Compound; Symmetry; Case; Theory; Remark; Surface energy [J/m²]; measured
(001)-oriented cubic iron surface; Fm-3m; film thickness 18.7 Å; DFT-PBEsol; doubtful; 3.8; Fe (phase not stated): mean surface energy 1.95 J/m² (solid-vapor surface)
(001)-oriented B19 WIr surface; -; film thickness 4.9 Å; DFT-PBE; -; 2.4; -
(10-10)-oriented hexagonal PbCdSSe surface; P6₃mc; film thickness 10.7 Å; DFT-r2SCAN; -; 0.2; -
karrooite (magnesium dititanate); -; (001) facet, film thickness 5.1 Å; DFT-PBEsol; doubtful: it includes the strain energy of another functional's geometry; 1.4; -
(11-20)-oriented hexagonal KSn₂AsBr₂ surface; P-6m2; film thickness 8.3 Å; BLYP; doubtful: it includes the strain energy of another functional's geometry; 0.1; -
(100)-oriented orthorhombic RbAuO₂ surface; Cmcm; film thickness 4.7 Å; DFT-PBE; doubtful: it includes the strain energy of another functional's geometry; 0.2; -
(100)-oriented monoclinic Mg₅ZnO₆ surface; C2/m; film thickness 19.0 Å; DFT-PBEsol; -; 1.0; -
(100)-oriented monoclinic ordered W₀.₄Mo₀.₆ surface; C2/m; film thickness 10.5 Å; DFT-r2SCAN; doubtful: it includes the strain energy of another functional's geometry; 3.5; -
(001)-oriented rock-salt zirconium nitride surface; -; film thickness 6.8 Å; DFT (LDA); doubtful: it includes the strain energy of another functional's geometry; 1.8; -
TaIrSi; Pnma; (010) surface, 5.7 Å film; MACE-MPA-0 (machine-learned potential); -; 2.8; -
(001)-oriented monoclinic RuNiGe₂ surface; P2₁; film thickness 4.7 Å; DFT-PBEsol; -; 1.3; -
(110)-oriented rock-salt barium selenide surface; Fm-3m; film thickness 18.9 Å; DFT-r2SCAN; doubtful: it includes the strain energy of another functional's geometry; 0.7; -
monoclinic sodium cuprate(III); C2/m; (010) facet, film thickness 6.9 Å; PET-MAD-S 1.6+D3(BJ) (machine-learned potential); -; 2.5; -
(100)-oriented tetragonal BaZnPF surface; P4/nmm; film thickness 4.2 Å; DFT-PBE; -; 0.6; -
CuO; P42/mmc; (101) surface, 10.3 Å film; RPBE; -; 0.6; -
(11-20)-oriented hexagonal TaMoC₂ surface; P-6m2; film thickness 5.9 Å; DFT (LDA); -; 3.5; -
(111)-oriented fluorite-type nickel disilicide surface; -; film thickness 6.2 Å; DFT-PBEsol; -; 1.3; -
(100)-oriented orthorhombic MnFeB₂ surface; Pmn2₁; film thickness 7.4 Å; MACE-MPA-0 (machine-learned potential); -; 2.8; -
(11-20)-oriented hexagonal TiMoN₂ surface; P6₃/mmc; film thickness 7.2 Å; DFT-PBE; -; 2.3; -
(110)-oriented orthorhombic AuSn₄ surface; Ccce; film thickness 8.5 Å; DFT (LDA); -; 0.6; -
PbSb2O6-type CaSb2O6; P-31m; (11-20) surface, 10.5 Å film; revTPSS; doubtful: it includes the strain energy of another functional's geometry; 1.4; -
hcp In; P63/mmc; (0001) surface, 13.2 Å film; DFT-PBEsol; -; 0.5; In (I4/mmm): mean surface energy 0.63 J/m² (generally measured just below melting point)
(010)-oriented monoclinic Rb₂CaHfSe₄ surface; C2/m; film thickness 10.1 Å; DFT (LDA); doubtful: it includes the strain energy of another functional's geometry; 0.6; -
Mn2CoNi; P4/mmm; (110) surface, 8.1 Å film; MEAM (force field); -; 1.1; -
(010)-oriented monoclinic ordered TiGe₀.₅Si₁.₅ surface; P2/c; film thickness 8.3 Å; PET-OMAD-S (machine-learned potential); -; 1.7; -
(101)-oriented tetragonal NiIn₂ surface; I4/mcm; film thickness 4.2 Å; DFT-PBE; -; 0.7; -
MgZnO2; Pmn21; (100) surface, 6.5 Å film; PW91; doubtful: it includes the strain energy of another functional's geometry; 1.3; -
(11-20)-oriented rhombohedral CaMg surface; R-3m; film thickness 11.1 Å; DFT-PBE; -; 0.5; -
(11-20)-oriented hexagonal BaTl₂ surface; P6₃/mmc; film thickness 10.5 Å; DFT-PBEsol; -; 0.6; -
(100)-oriented orthorhombic ordered Nb₀.₅Ta₀.₅ surface; Cmmm; film thickness 9.8 Å; DFT-PBE; doubtful: it includes the strain energy of another functional's geometry; 2.4; -
MgGeN2; P3m1; (11-20) surface, 9.7 Å film; PBE+D3; doubtful: it includes the strain energy of another functional's geometry; 1.4; -
orthorhombic NiGe; Pnma; (010) surface, 3.4 Å film; DFT-PBEsol; doubtful: it includes the strain energy of another functional's geometry; 1.5; -